We ran PBEsol + Landauer transport on the bcc Mo Σ9 (221)[1-10] symmetrical tilt grain boundary containing Al (substitutional at Mo site, 3.36 solute atoms/nm²) (remark: the same calculation in r2SCAN missed its lab check on pure metals' clean boundaries; may not be converged) and found that its increase in resistance-area product over the clean boundary is 0.193 fΩ m², its AR is 1.04 fΩ m², its R̄ is 56.2 % and its Landauer conductance per unit area is 0.5415 ×10¹⁵ S/m². We ran r2SCAN+rVV10 on AlMe3 adsorbed on GaAs(100)-(2×2), ending in As-S pairs (molecularly adsorbed at 0.78 per nm²) (remark: at best metastable, as a reacted form is lower in r2SCAN+rVV10) and found that its deformation energy of the substrate is 0.04 eV, its adsorbate strain energy (distortion/interaction analysis) is 0.19 eV, its interaction energy of the strained adsorbate and surface in the distortion/interaction analysis is -1.19 eV and its adsorption energy contribution from nonlocal vdW correlation is -0.37 eV. We ran transition-state theory on HSE06-D3(BJ)//r2SCAN+rVV10 on the reaction Mg (adatom) + Al (top layer) → Mg (top layer) + Al (adatom) (an adatom's exchange into the top layer) on clean (110) face of AlAs (1.36 nm² surface cell) (remark: not checked against measurements; its electronic state is in doubt) and found that its log10 of the rate coefficient for crossing the barrier, in s⁻¹, at 400 °C is 0.0, its log10 of the rate coefficient for crossing the barrier, in s⁻¹, at 550 °C is 2.3 and its log10 of the rate coefficient for crossing the barrier, in s⁻¹, at 700 °C is 3.9. We ran r2SCAN+rVV10 on a surface O atom (bonded to 4 Al; level with the adsorbate-free surface's top heavy atom) beside reacted NF3 (split into NO (with O from the slab, with no bond to the surface) and 3 × F (on Al)) on bare α-Al2O3(0001) (coverage 0.73 per nm²) (remark: other products may be lower) and found that its shortest O–Al bond length is 1.73 Å and its longest O–Al bond length is 2.12 Å. When CH4 adsorbed on the clean β-Si3N4(0001) surface (molecularly adsorbed at 0.67 per nm²) is calculated with rev-vdW-DF2//r2SCAN+rVV10 (remark: not checked against measurements; the surface is metastable, as it has a lower form; at best metastable, as a reacted form is lower in r2SCAN+rVV10), the adsorption energy (negative if bound) is -0.29 eV. When the gas-phase reaction Si3H8 → SiH(SiH3)2 + H is calculated with a collision-limit estimate on r2SCAN-D4//PBE0-D3(BJ) (remark: not checked against measurements), the maximum possible log10 k∞ at 200 °C, k∞ in s⁻¹ is -20.8, the maximum possible log10 k∞ at 300 °C, k∞ in s⁻¹ is -14.2 and the maximum possible log10 k∞ at 400 °C, k∞ in s⁻¹ is -9.6. We ran r2SCAN+rVV10 on t-phase ZrO2 (space group P42/nmc) with 6.25 cation% Ce (Zr30Ce2O64 SQS supercell, one configuration, matched to the polar phase's (111) plane at +3% biaxial strain, own lowest-energy orientation) (remark: not checked against measurements; the tetragonal cell is distorted, and is tetragonal only on average) and found that its shortest edge length of the pseudo-cubic unit cell is 5.141 Å, its middle pseudocubic lattice parameter is 5.180 Å and its longest edge of the pseudocubic cell is 5.286 Å. When O2 at the Se site of a free-standing CdI2-type (1T) SnSe2 monolayer is calculated with rev-vdW-DF2, the equilibrium charge state at midgap is 0.00 e. We ran r²SCAN on a random hcp Ru0.667Ir0.333 alloy and found that its a is 2.718 Å, its lattice constant c is 4.293 Å, its ⟨d(Ir-Ir)⟩ is 2.701 Å, its ⟨d(Ir-Ru)⟩ is 2.693 Å and its ⟨d(Ru-Ru)⟩ is 2.681 Å. When O at the Sb position (OSb) in AlSb [F-43m, #216] (off-centre O configuration with q = -1, phonon–electron scattering omitted) is calculated with HSE06 (partly with r2SCAN force constants) + T-matrix and Boltzmann transport (remark: the same calculation in r2SCAN missed its lab check on dopants that give free carriers; the defect's scattering is probably a little low), the 300 K lattice thermal conductivity at a defect density of 1E17 cm-3 is 67.8 W/(m K), the κ_lat(300 K) at a defect concentration of 1×10¹⁸ cm⁻³ is 61.9 W/(m K), the phonon thermal conductivity at room temperature and a defect density of 1 × 10¹⁹ cm⁻³ is 37.7 W/(m K) and the lattice thermal conductivity (LTC) with 1 × 10^20 defects/cm^3 at room temperature is 12.1 W/(m K). We ran HSE06 on Zn on Mo's site in 3R-MoS2 [R3m] and found that its (0/−) charge transition level above the VBM is 0.17 eV, its (0/−) charge transition level below the CBM is 1.16 eV, its (−/2−) charge transition level above the VBM is 0.85 eV and its (−/2−) charge transition level below the CBM is 0.48 eV. We ran LDA on a 3-layer stack of InSe in AbbA BccB AbbA stacking (bottom-up stacking notation, uppercase anions, clamped-ion calculation in an external out-of-plane field D/ε0 (up is positive), top-minus-bottom vacuum potential difference with the external ramp removed) (remark: not checked against measurements) and found that its potential step ΔV under a vertical field of 2 V/nm is 4383.2 mV. When the gas-phase reaction SiH3I → SiH2I + H is calculated with rev-vdW-DF2//PBE0-D3(BJ) (remark: not checked against measurements), the enthalpy of reaction at 298 K is 362.8 kJ/mol. When a missing Si atom complexed with F at the C position (VSi–FC) in 4H-SiC (Si on h and C on k, m = 1 μB at charge -2, m = 0 μB at charge -3, q = -3 in a metastable configuration) is calculated with r2SCAN + one-dimensional multiphonon theory with HSE06 coupling (remark: such values missed their lab check badly, and real capture can be far faster), the electron-capture cross section of the -2 charge state at room temperature, direct multiphonon process is 2.3e-21 cm². When the reaction HfCpCl3 → Hf(C5H5)Cl2* + Cl* (HfCpCl3 = trichloro(cyclopentadienyl)hafnium) at a full inhibitor layer of butanethiol (bound by BuSH → C4H9S* + ½ H2; 6.1 per nm²) on bare Cu(111) (1.48 nm² cell, gas at 10 Pa) is calculated with transition-state theory on rev-vdW-DF2//r2SCAN+rVV10 (remark: not checked against measurements; a surface atom is drawn up, over an unknown barrier; from a constrained structure, not a true saddle; its electronic state is in doubt; the final products' energy is unknown; with estimated vibrations), the log10 of net reaction events per site per second at 150 °C, disregarding competing reactions is -42.1, the log10 of net reaction events per site per second at 250 °C, disregarding competing reactions is -34.3 and the log10 of net reaction events per site per second at 350 °C, disregarding competing reactions is -29.0. When an In atom (bonded to 4 O; 3.21 Å from the defect) at an O vacancy holding two H (charge +2; as one H on metal and a hydroxyl; the missing O was bonded to 3 In and 1 Ga; nearest metals Ga at 1.7 Å, In at 2.3 Å, In at 2.6 Å, In at 2.9 Å and In at 3.3 Å) in amorphous multicomponent oxide with In, Ga and Zn cations in a mole ratio of 3:1:1 is calculated with HSE06 on r2SCAN geometries (remark: such values missed their lab check, which had only other elements; a learned potential made the glass), the ¹¹⁵In nuclear quadrupole coupling constant (C_Q) is 256 MHz. We ran r2SCAN+rVV10//rev-vdW-DF2 on the reaction Ru(cod)(CO)3* + O* → Ru(cyclo[CCH2CH2CHCHCH2CH2CH])(CO)3* + OH* on Ru(0001) (cod: 1,5-cyclooctadiene) (remark: the same calculation in rev-vdW-DF2 missed its lab check; a ligand is bound by another atom than usual; only an estimate, as no saddle converged) and found that its activation energy relative to the separately adsorbed reactants is 2.07 eV. When wurtzite Al0.67Sc0.33N with B on 16.7% of the cation sites ((0001) film at 0% biaxial strain, one quasi-random Al24Sc16B8N48 cell) is calculated with r2SCAN+rVV10, the (Z*11 + Z*22)/2 of Al, mean, with axis 3 along c is 2.64 e, the average Born effective charge of Al, ∥ c is 2.80 e, the (Z*11 + Z*22)/2 of Sc, mean, with axis 3 along c is 3.17 e, the average Born effective charge of Sc, ∥ c is 3.40 e, the (Z*11 + Z*22)/2 of B, mean, with axis 3 along c is 2.49 e and the average Born effective charge of B, ∥ c is 2.20 e. When the band of the C-H stretch of CH3 bonded to C (one mode per cell) at the reacting site before the step O-H* + O-Hf(NEtMe)3* → (O)2Hf(NEtMe)2* + HNEtMe (earlier: Hf(NEtMe)4 binds at O-H and loses NEtMe as HNEtMe) on amorphous SiO2 with 4.1 OH/nm² (cell area 1.5 nm²) is calculated with GGA-PBEsol (remark: not checked against measurements; one small patch, and a learned potential made the glass), the infrared intensity I⊥ (per cell, field perpendicular to the surface plane) is 0.2 km/mol. When an isolated pair of neutral Cs atoms (lowest electronic state found, relative to the separate atoms) is calculated with scalar-relativistic CCSD(T) (remark: not checked against measurements), the two-body interaction energy at 1.5 Å separation is 75.31 eV, the two-body interaction energy at 1.6 Å separation is 56.59 eV, the two-body interaction energy at 1.8 Å separation is 30.84 eV, the two-body interaction energy at 2 Å separation is 17.09 eV, the two-body interaction energy at 2.2 Å separation is 9.543 eV and the two-body interaction energy at 2.4 Å separation is 5.335 eV. We ran HSE06 on r2SCAN geometries on an O atom (bonded to 3 Ga; 2.89 Å from the defect) at interstitial H (charge -1; as a hydroxyl; nearest metals Ga at 2.5 Å, Ga at 2.5 Å, Ga at 2.8 Å, Ga at 3.0 Å and Ga at 3.0 Å) in amorphous-phase Ga2O3 (remark: such values missed their lab check; a learned potential made the glass; metals trap two of the electrons, and in HSE06 such forms are almost never as stable as charge +1; includes a lasting rearrangement of the glass; the sign means little, as η is near 1) and found that its ¹⁷O C_Q is 5.14 MHz. When F in an interstitial position (F_i) in InGaZnO4 [P2/m, #10] (ordered cations, ground-state configuration in each charge state) is calculated with r²SCAN (remark: the same atoms are lower as another defect; the supercell may bias an open shell's anisotropy; not checked against measurements), the biaxial strain coefficient of the formation energy ((001) plane, tensile strain positive) in charge state +1, Fermi energy at the valence-band maximum is -160 meV/% and the formation energy strain slope, uniaxial tension ∥ [100], q = +1, EF − E_VBM = 0 is -39 meV/%. We ran DD-PBE0 on r2SCAN geometries on an extra Sr atom in amorphous InGaZnO4 (charge +2, Fermi level at mid-gap, mean over cells' lowest sites) (remark: not checked against measurements; a learned potential made the glass) and found that its solution energy relative to a free Sr atom is -7.63 eV. We ran LAK on r2SCAN geometries on an O atom (neighbours Ga at 1.84 Å (which has 4 O), Zn at 1.88 Å (3 O), Zn at 1.97 Å (5 O); 2.45 Å from the defect) at interstitial H (charge 0; as H on metal; nearest metals Zn at 1.7 Å, Zn at 1.7 Å, Ga at 2.8 Å, Zn at 2.8 Å and Zn at 3.1 Å) in amorphous multicomponent oxide with In, Ga and Zn cations in a mole ratio of 1:3:6 (remark: a learned potential made the glass; the structure isn't a minimum in HSE06; this form is never the stable one in HSE06) and found that its ¹⁷O Fermi contact term is -27.9 MHz, its ¹⁷O hyperfine tensor eigenvalue closest to zero is -8.2 MHz, its ¹⁷O hyperfine principal value (intermediate in magnitude) is -8.6 MHz and its largest-magnitude ¹⁷O A-tensor principal component is -67.1 MHz.